| Compound | Symmetry | Functional | Colour CIELAB (L*) | Colour CIELAB (a*) | Colour CIELAB (b*) | Colour CIELAB (C*) |
|---|---|---|---|---|---|---|
| Ga<sub>2</sub>Ni<sub>9</sub>W | P4/mmm | r²SCAN | 83 | 1 | 3 | 3 |
| Y2Ir4ZnSi3 | P-4m2 | r²SCAN | 78 | -1 | 1 | 2 |
| AlZn<sub>17</sub>Ca | R3m | r²SCAN | 91 | -1 | 0.00 | 1 |
| ErAgSn | P-62m | r²SCAN | 76 | -2 | -1 | 3 |
| Zn<sub>4</sub>Zr<sub>5</sub>Sc | P4/mmm | r²SCAN | 80 | -2 | 2 | 3 |
| IrCoCaB<sub>2</sub> | I-4m2 | r²SCAN | 68 | 1 | 11 | 11 |
| PtIrMo | Imm2 | r²SCAN | 85 | -1 | -1 | 1 |
| Sr3PtZn | P21/m | r²SCAN | 73 | 7 | 9 | 12 |
| NdPd2Ge | Pnma | r²SCAN | 78 | -1 | 8 | 8 |
| ZrSc<sub>3</sub>C<sub>2</sub>Te<sub>2</sub> | P3m1 | r²SCAN | 68 | 0.00 | 4 | 4 |
| SrBeAs2 | Fmm2 | r²SCAN | 66 | -3 | 6 | 7 |
| Ga<sub>2</sub>CuPt | P-1 | r²SCAN | 82 | 0.00 | 5 | 5 |